DFT results

## monoclinic AlNiZn$_{2}$ (space group Pm)
r2SCAN results
ΔE$_{f}$: -0.3 eV per atom

## tetragonal Fe$_{6}$H$_{8}$Hf$_{3}$ (space group I4$_{1}$/a), double counting: fixed, bands: r2scan, kelvin: 600
r²SCAN+DMFT at 600 K with a fixed double counting, paramagnetic results
calculated paramagnetic-phase band gap from dynamical mean-field theory: 0.0 eV
largest long-time local moment (z component, paramagnetic DMFT): 1.28 Bohr magnetons
largest unscreened (instantaneous) local moment along one axis within DMFT: 2.15 Bohr magnetons

## CuCoIn2Se5 (space group P-1)
r²SCAN+rVV10 results
calculated band gap: 0.0 eV

## monoclinic Ca$_{2}$FeN$_{3}$ (space group C2/c)
r2SCAN results
maximum local magnetic moment: 2.18 Bohr magnetons
magnetization: 0.00 T
FM stabilisation energy against the most favourable competing order: -22 meV per magnetic atom

## monoclinic AgAuO$_{2}$Pt (space group P2/m)
r2SCAN results
remark: the magnetic order is undecided
magnetic moment: 0.0 Bohr magnetons per atom

## monoclinic CuK$_{3}$Sb$_{2}$ (space group P2$_{1}$)
r2SCAN results
crystal density: 3.21 g/cm³
formation energy ΔE$_{cp}$ relative to the most competing phases: 69 meV per atom
atomization energy per atom: 2.33 eV per atom

## wurtzite CuH
r2SCAN results
incompressibility: 119 GPa
experimental value: bulk modulus = 72.5 GPa (298 K, DAC XRD compression)

## tetragonal Ir$_{3}$Pt$_{3}$Zr$_{2}$ (space group P4mm)
r2SCAN results
modulus of rigidity: 142 GPa
Young's modulus: 362 GPa